formula  case  functional  remark  elastic constant C44 [GPa]  elastic constant C55 [GPa]  elastic constant C66 [GPa]
polar orthorhombic (Pca21) ZrO2 with Ce on 6.25% of the cation sites  (001) film at +3% biaxial strain, one quasi-random Zr30Ce2O64 cell, single domain, axis 1 the long one and 3 along the polarization as counted from fluorite  PBEsol  not checked against measurements  71  43  75
Hf₀.₅Zr₀.₅O₂, polar orthorhombic phase (Pca21)  single-domain (011) epitaxial film at +3% in-plane biaxial strain, single Hf₁₆Zr₁₆O₆₄ SQS, 1 ∥ long axis, 3 ∥ polarization defined relative to the fluorite phase  r2SCAN+rVV10  not checked against measurements  86  58  107
Sc,Nb-codoped polar orthorhombic ZrO₂ (Pca2₁) with 6.25% Sc and 6.25% Nb on the cation sites  σ = 0, Zr₂₈Sc₂Nb₂O₆₄ SQS (one configuration), monodomain, direction 1 = longest axis, direction 3 = +P defined from the fluorite structure  PBEsol  not checked against measurements  80  82  118
Pca21-phase HfO₂ doped with 12.5% Y and 6.25% Ti (cation-site basis) and containing 3.12% compensating O vacancies (O-site basis)  σ = 0, Hf₂₆Y₄Ti₂O₆₂ SQS (one configuration), monodomain, direction 1 = longest axis, direction 3 = +P defined from the fluorite structure  LDA  not checked against measurements; the polar phase is strongly distorted  77  72  93
HfO₂, polar orthorhombic phase (Pca21)  (101) thin film under -1% epitaxial strain, equal biaxial, single-domain, Cartesian 1 along the longest lattice vector, 3 along +P with fluorite as the zero of polarization  r²SCAN  not checked against measurements  101  99  145
polar orthorhombic (Pca21) ZrO2  (101) film at +2% biaxial strain, single domain, axis 1 the long one and 3 along the polarization as counted from fluorite  PBEsol  not checked against measurements  74  65  102
Pca21-phase HfO₂ doped with 3.12% Y and 3.12% Gd (cation-site basis) and containing 1.56% compensating O vacancies (O-site basis)  σ = 0, Hf₃₀YGdO₆₃ SQS (one configuration), monodomain, direction 1 = longest axis, direction 3 = +P defined from the fluorite structure  r²SCAN  not checked against measurements  90  81  120
Y-doped polar orthorhombic ZrO₂ (Pca2₁) with Y on 6.25% of cation sites and charge-compensating vacancies on 1.56% of O sites  single-domain (001) epitaxial film at -1% in-plane biaxial strain, single Zr₃₀Y₂O₆₃ SQS, 1 ∥ long axis, 3 ∥ polarization defined relative to the fluorite phase  LDA  not checked against measurements  81  83  121
polar orthorhombic (Pca21) ZrO2 with Al on 6.25% of the cation sites, Gd on 6.25% of the cation sites and compensating vacancies on 3.12% of the O sites  stress-free, one quasi-random Zr28Al2Gd2O62 cell, single domain, axis 1 the long one and 3 along the polarization as counted from fluorite  PBEsol  not checked against measurements; a more distorted form of the stress-free polar phase is lower  68  51  93
polar orthorhombic (Pca21) Hf0.5Zr0.5O2 with Y on 6.25% of the cation sites and compensating vacancies on 1.56% of the O sites  (111) film at +1% biaxial strain, one quasi-random Hf15Zr15Y2O63 cell, single domain, axis 1 the long one and 3 along the polarization as counted from fluorite  PBEsol  not checked against measurements  77  69  105
polar orthorhombic (Pca21) ZrO2 with Al on 6.25% of the cation sites and compensating vacancies on 1.56% of the O sites  (001) film at +1% biaxial strain, one quasi-random Zr30Al2O63 cell, single domain, axis 1 the long one and 3 along the polarization as counted from fluorite  r2SCAN+rVV10  not checked against measurements  68  47  82
Mg-doped polar orthorhombic Hf₀.₅Zr₀.₅O₂ (Pca2₁) with Mg on 3.12% of cation sites and charge-compensating vacancies on 1.56% of O sites  single-domain (001) epitaxial film at +2% in-plane biaxial strain, single Zr₁₆Hf₁₅MgO₆₃ SQS, 1 ∥ long axis, 3 ∥ polarization defined relative to the fluorite phase  r²SCAN  not checked against measurements  78  56  93
Pca21 Al:HfO₂ (6.25% Al on the cation sublattice, 1.56% compensating V_O on the O sublattice, dopants filling adjacent (001) cation planes in sequence)  fully relaxed (zero stress), Hf₃₀Al₂O₆₃ supercell, single ferroelectric domain, Voigt axes 1 ∥ long lattice vector and 3 ∥ P counted from fluorite  PBEsol  not checked against measurements  79  75  119
Ge-doped polar orthorhombic (Pca2_1) Hf₀.₅Zr₀.₅O₂ with Ge on 6.25% of the cation sites and uncompensated vacancies on 3.12% of the O sites  σ = 0, Hf₁₅Zr₁₅Ge₂O₆₂ SQS (one configuration), monodomain, direction 1 = longest axis, direction 3 = +P defined from the fluorite structure  LDA  not checked against measurements  82  84  108
polar orthorhombic (Pca21) ZrO2 with Al on 6.25% of the cation sites, Y on 6.25% of the cation sites and compensating vacancies on 3.12% of the O sites  stress-free, one quasi-random Zr28Al2Y2O62 cell, single domain, axis 1 the long one and 3 along the polarization as counted from fluorite  LDA  not checked against measurements; a more distorted form of the stress-free polar phase is lower  72  59  103
Er-doped polar orthorhombic Hf₀.₅Zr₀.₅O₂ (Pca2₁) with Er on 6.25% of cation sites and charge-compensating vacancies on 1.56% of O sites  single-domain (001) epitaxial film at 0% in-plane biaxial strain, single Hf₁₅Zr₁₅Er₂O₆₃ SQS, 1 ∥ long axis, 3 ∥ polarization defined relative to the fluorite phase  r2SCAN+rVV10  not checked against measurements  87  83  119